First-principles data

GGA-PBEsol gives a neutral Au monovacancy (VAu) (4-fold site) in Au1 Se1 Te1 [#13] (24-atom cell, μi = μi(pure element)) a defect formation energy of 0.92 eV.
r²SCAN gives Bi substituting for S (site 3 of 3) in CdS [R3m] (1 in 12) a substitution energy of 3.14 eV.
r²SCAN gives a neutral Fe monovacancy (VFe) in Cl1 Fe1 O2 Sr1 [#12] (30-atom cell, μi = μi(pure element)) (remark: not the ground state; doubtful) a defect formation energy of 4.19 eV.
TASK predicts that Si substituting for Li in Li3NbO4 [I-43m] (1 in 12) has a net spin moment of the cell of 1 μB and a largest spin moment on one atom of 0.572 μB.
PBEsol+DMFT predicts that a neutral Ta monovacancy (v_Ta) (site 2 of 2) in S8 Ta2 V1 W1 [#156] (36-atom supercell) has a largest lasting moment of a d shell in the paramagnet of 0.594 μB and a largest instantaneous moment of a d shell of 1.847 μB.
MACE-MPA-0 (machine-learned potential) gives a (11-20)-oriented surface of As1 B2 Nb4 Sn1 [#187] (8.3 Å slab) a surface energy of 2.19 J/m².
r²SCAN gives Ag1 Au2 Ge1 [#63] (remark: doubtful: it includes the strain energy of another functional's geometry) an energy of mixing from Ag3Ge and Au3Ge in the P63/mmc structure of -41.17 meV/atom.
GGA-PBEsol gives a (010)-oriented surface of Ba3 Mo1 O6 [#12] (6.0 Å slab) an ionization potential of 4.36 eV.
GGA-PBEsol gives a (101) film of Hf1 Mg2 Zn3 (slab thickness ca. 12 Å, Miller indices {310} referred to the underlying cubic lattice) a density of states within about 0.2 eV of the Fermi level of 0.506 states/eV per atom.
r2SCANh predicts that HfGe2Si3N8 [C2/m] has a calculated widest gap near the Fermi level of 2.477 eV and a calculated gap between filled and empty levels of 2.477 eV.
HSE predicts that a (11-20)-oriented surface of Bi2 Cs5 Cu1 [#166] (16.1 Å slab) has an electron affinity of 1.87 eV.
MS-PBEl gives the (11-20) surface of WC-type ZrSe [P-6m2] (10.6 Å film) a work function of 3.22 eV.
vdW-DF3-opt2 gives neutral antisite Se on the Sn sublattice (SeSn) in a sheet of Se6 Sn2 Ta1 (27-atom supercell) a density of states within about 0.4 eV of the Fermi level of 0.301 states/eV per atom.
r2SCAN+rVV10 predicts that Ca1 Ru1 Y2 [#123] has an energy of formation of -0.22 eV per atom.
r2SCAN+SOC predicts that Ru substituting for Rh in Rh2CuSi [Fm-3m] (1 in 16) (remark: doubtful: it includes the strain energy of another functional's geometry) has a substitution energy of 0.71 eV.
WC gives a (100)-oriented surface of H2 I1 Na3 [#71] (8.6 Å slab) an ionization potential of 4.85 eV.
optB88-vdW predicts that a (001)-oriented surface of Ca1 Cu1 Sc1 Se3 [#11] (16.9 Å slab) has an ionization potential of 5.03 eV.
r²SCAN gives C1 Ir1 Pd1 Y2 [#123] a lattice constant a of 4.979 Å and a lattice constant c of 3.807 Å.
r²SCAN predicts that Mn1 Pt1 S2 Se2 [#10] (remark: not the ground state; doubtful: it includes the strain energy of another functional's geometry) has an energy of mixing from MnPtSe4 and MnPtS4 in the P2/m structure of 4.979 meV/atom.
r²SCAN gives a (100)-oriented surface of Mo2 Ta5 [#139] (6.4 Å slab) a density of states within about 0.2 eV of the Fermi level of 0.852 states/eV per atom.
HISS predicts that Ti on the Mn site (TiMn) in a sheet of As1 Mn1 Se4 (doped with 16.7% titanium) has a net spin moment of the cell of 12.93 μB and a largest spin moment on one atom of 3.552 μB.
r²SCAN gives neutral antisite Zn on the Mg sublattice (ZnMg) in ordered Mg0.2Zn0.8 [#12] (30-atom supercell) a density of states within about 0.4 eV of the Fermi level of 0.289 states/eV per atom.
PET-OMAD-S (machine-learned potential) predicts that MgHgSe2 [Pmn21] has a bulk modulus of 47 GPa.
GGA-PBEsol gives Cl on the O site (ClO) in Au1 La1 O1 S1 [#67] (1 out of 8) a calculated widest gap near the Fermi level of 0.804 eV and a calculated gap between filled and empty levels of 0.000 eV.
r2SCAN+rVV10 predicts that Br substituting for Cl (site 1 of 2) in Na2PbMnCl6 [R3] (1 in 24) has a net spin moment of the cell of 20 μB and a largest spin moment on one atom of 4.567 μB.
HSE gives a (110)-oriented surface of Al1 Co1 Rh2 [#225] (8.3 Å slab) a work function of 4.70 eV.
r²SCAN gives As4 Ge1 Sn1 Zn2 [#82] a lattice constant a of 5.766 Å and a lattice constant c of 11.49 Å.
GGA-PBEsol gives Sc on the Hf site (ScHf) (16-fold site) in Cr3 Hf1 [#12] (1 out of 9) a substitution energy of 0.69 eV.
optPBE-vdW gives the (001) surface of AgCu3 [Imma] (14.8 Å film) (remark: doubtful) a density of states within about 0.2 eV of the Fermi level of 0.296 states/eV per atom.
r²SCAN gives a (110)-oriented surface of Ag8 Sc1 Zn2 [#12] (7.9 Å slab) a work function of 4.30 eV.
HSE gives Au6Ag5Ge [C2/m] a calculated band gap of 0.00 eV.
GGA-PBEsol gives Ga4 Ir1 Pt1 Sr2 [#6] a volume of 21.1 Å³ per atom.